Simulation summary

When MoRhPt (I4mm) is calculated with r2SCAN, the zz component of the Pt electric-field-gradient tensor in its principal axis system is 6.71 ×10²¹ V/m² and the η_Q(Pt) is 0.00. When monoclinic NaSrAuSe2 (P2/c, no. 13) is calculated with r2SCAN+rVV10, the zz component of the Au electric-field-gradient tensor in its principal axis system is -50.6 ×10²¹ V/m², the η_Q(Au) is 0.06, the magnitude of C_Q(Au) is 669 MHz and the highest Au NQR frequency is 335 MHz. We ran r2SCAN on tetragonal Sc2TaIr5B2 (P4/mbm, no. 127) and found that its zz component of the B electric-field-gradient tensor in its principal axis system is -0.36 ×10²¹ V/m², its magnitude of C_Q(B) is 0.354 MHz and its highest B NQR frequency is 0.178 MHz. When PtAg2Zn5 (I4/mmm) is calculated with r2SCAN, the zz component of the Pt electric-field-gradient tensor in its principal axis system is -1.75 ×10²¹ V/m² and the η_Q(Pt) is 0.00. We ran r2SCAN on tetragonal YNiIrGe2 (I-4m2, no. 119) and found that its zz component of the Ir electric-field-gradient tensor in its principal axis system is -10.1 ×10²¹ V/m², its η_Q(Ir) is 0.00, its magnitude of C_Q(Ir) is 199 MHz and its highest Ir NQR frequency is 99.6 MHz. When tetragonal RhPt2Au (P4/mmm, no. 123) is calculated with r2SCAN, the zz component of the Pt electric-field-gradient tensor in its principal axis system is 0.73 ×10²¹ V/m², the η_Q(Pt) is 0.00, the zz component of the Au electric-field-gradient tensor in its principal axis system is 1.78 ×10²¹ V/m², the η_Q(Au) is 0.00, the magnitude of C_Q(Au) is 23.6 MHz and the highest Au NQR frequency is 11.8 MHz. When tetragonal Ir2GaAl (P4/mmm, no. 123) is calculated with r2SCAN, the zz component of the Ir electric-field-gradient tensor in its principal axis system is -0.48 ×10²¹ V/m², the η_Q(Ir) is 0.00, the magnitude of C_Q(Ir) is 9.48 MHz and the highest Ir NQR frequency is 4.74 MHz. We ran r2SCAN on orthorhombic Mg2NiPt (Cmmm, no. 65) and found that its zz component of the Pt electric-field-gradient tensor in its principal axis system is 12.9 ×10²¹ V/m² and its η_Q(Pt) is 0.21. We ran r2SCAN on orthorhombic Rh5AuZn6 (Immm, no. 71) and found that its zz component of the Au electric-field-gradient tensor in its principal axis system is -4.58 ×10²¹ V/m², its η_Q(Au) is 0.67, its magnitude of C_Q(Au) is 60.6 MHz and its highest Au NQR frequency is 32.4 MHz. We ran r2SCAN on monoclinic AuPa(PO4)2 (C2/m, no. 12) and found that its zz component of the Au electric-field-gradient tensor in its principal axis system is -33.2 ×10²¹ V/m², its η_Q(Au) is 0.30, its magnitude of C_Q(Au) is 440 MHz and its highest Au NQR frequency is 223 MHz. We ran r2SCAN on monoclinic Sc8Ni2Pt (C2/m, no. 12) and found that its zz component of the Pt electric-field-gradient tensor in its principal axis system is 8.80 ×10²¹ V/m² and its η_Q(Pt) is 0.81. When monoclinic CsHgI3 (C2/m, no. 12) is calculated with r2SCAN+rVV10, the zz component of the Hg electric-field-gradient tensor in its principal axis system is -16.1 ×10²¹ V/m² and the η_Q(Hg) is 0.88. We ran r2SCAN on rhombohedral Sc4Rh2Pt (R-3m, no. 166) and found that its zz component of the Pt electric-field-gradient tensor in its principal axis system is -1.69 ×10²¹ V/m² and its η_Q(Pt) is 0.00. When monoclinic Mg8IrAg2 (C2/m, no. 12) is calculated with r2SCAN, the zz component of the Ir electric-field-gradient tensor in its principal axis system is -6.74 ×10²¹ V/m², the η_Q(Ir) is 0.31, the magnitude of C_Q(Ir) is 133 MHz and the highest Ir NQR frequency is 67.5 MHz. When tetragonal BaCa2YPt (P4/mmm, no. 123) is calculated with r2SCAN, the zz component of the Pt electric-field-gradient tensor in its principal axis system is 33.8 ×10²¹ V/m² and the η_Q(Pt) is 0.00. We ran r2SCAN on orthorhombic Sr6Pd2Pt (Pnnm, no. 58) and found that its zz component of the Pt electric-field-gradient tensor in its principal axis system is 4.22 ×10²¹ V/m² and its η_Q(Pt) is 0.81. We ran r2SCAN on monoclinic Pd3Pt2In2 (C2/m, no. 12) and found that its zz component of the Pt electric-field-gradient tensor in its principal axis system is -5.09 ×10²¹ V/m² and its η_Q(Pt) is 0.26. When monoclinic Rb5OsO6 (C2/m, no. 12) is calculated with r2SCAN, the zz component of the Os electric-field-gradient tensor in its principal axis system is 19.8 ×10²¹ V/m², the η_Q(Os) is 0.09, the magnitude of C_Q(Os) is 411 MHz and the highest Os NQR frequency is 206 MHz. When hexagonal InMo3Se3 (P6_3/m, no. 176) is calculated with r2SCAN, the zz component of the In electric-field-gradient tensor in its principal axis system is 1.11 ×10²¹ V/m², the η_Q(In) is 0.00, the magnitude of C_Q(In) is 20.8 MHz and the highest In NQR frequency is 3.46 MHz. When hexagonal AcIrZn (P6_3/mmc, no. 194) is calculated with r2SCAN, the zz component of the Ir electric-field-gradient tensor in its principal axis system is 19.4 ×10²¹ V/m², the η_Q(Ir) is 0.00, the magnitude of C_Q(Ir) is 382 MHz and the highest Ir NQR frequency is 191 MHz. When orthorhombic Cs3Hg2Br7 (Cmmm, no. 65) is calculated with r2SCAN+rVV10, the zz component of the Hg electric-field-gradient tensor in its principal axis system is -7.08 ×10²¹ V/m², the η_Q(Hg) is 0.86, the magnitude of C_Q(Hg) is 66.3 MHz and the highest Hg NQR frequency is 37.0 MHz. When rhombohedral CsK2Au3Bi2 (R-3m, no. 166) is calculated with r2SCAN+rVV10, the zz component of the Au electric-field-gradient tensor in its principal axis system is -35.6 ×10²¹ V/m², the η_Q(Au) is 0.19, the magnitude of C_Q(Au) is 470 MHz and the highest Au NQR frequency is 237 MHz. When tetragonal IrIn6 (P4/mmm, no. 123) is calculated with r2SCAN, the zz component of the Ir electric-field-gradient tensor in its principal axis system is 1.54 ×10²¹ V/m², the η_Q(Ir) is 0.00, the magnitude of C_Q(Ir) is 30.3 MHz and the highest Ir NQR frequency is 15.1 MHz. When tetragonal Ca2RhIr3Sb4 (P-4m2, no. 115) is calculated with r2SCAN, the zz component of the Rh electric-field-gradient tensor in its principal axis system is -1.16 ×10²¹ V/m². We ran r2SCAN on hexagonal Zr3NiIr2Al3 (P-62m, no. 189) and found that its zz component of the Ir electric-field-gradient tensor in its principal axis system is 43.7 ×10²¹ V/m², its η_Q(Ir) is 0.00, its magnitude of C_Q(Ir) is 862 MHz and its highest Ir NQR frequency is 431 MHz. When rhombohedral CsK2Au3As2 (R-3m, no. 166) is calculated with r2SCAN+rVV10, the zz component of the Au electric-field-gradient tensor in its principal axis system is -45.3 ×10²¹ V/m², the η_Q(Au) is 0.09, the magnitude of C_Q(Au) is 599 MHz and the highest Au NQR frequency is 300 MHz. We ran r2SCAN on monoclinic Y2Au2Ga3 (C2/m, no. 12) and found that its zz component of the Au electric-field-gradient tensor in its principal axis system is -17.0 ×10²¹ V/m², its η_Q(Au) is 0.96, its magnitude of C_Q(Au) is 225 MHz and its highest Au NQR frequency is 129 MHz. When orthorhombic Ca2MnPt2 (Immm, no. 71) is calculated with r2SCAN, the zz component of the Pt electric-field-gradient tensor in its principal axis system is -32.3 ×10²¹ V/m² and the η_Q(Pt) is 0.41. When tetragonal Nb6MoPt (I4/mmm, no. 139) is calculated with r2SCAN, the zz component of the Pt electric-field-gradient tensor in its principal axis system is -2.15 ×10²¹ V/m² and the η_Q(Pt) is 0.00. When SrIrGa (P-6m2) is calculated with r2SCAN, the zz component of the Ir electric-field-gradient tensor in its principal axis system is 10.5 ×10²¹ V/m² and the η_Q(Ir) is 0.00. We ran r2SCAN on tetragonal TaNbIr2 (P4/mmm, no. 123) and found that its zz component of the Ta electric-field-gradient tensor in its principal axis system is -0.71 ×10²¹ V/m², its magnitude of C_Q(Ta) is 54.6 MHz, its highest Ta NQR frequency is 11.7 MHz and its zz component of the Nb electric-field-gradient tensor in its principal axis system is 0.29 ×10²¹ V/m². We ran r2SCAN+rVV10 on tetragonal Sr5IrSnN2 (P4/mmm, no. 123) and found that its zz component of the Ir electric-field-gradient tensor in its principal axis system is -71.6 ×10²¹ V/m², its η_Q(Ir) is 0.00, its magnitude of C_Q(Ir) is 1414 MHz and its highest Ir NQR frequency is 707 MHz.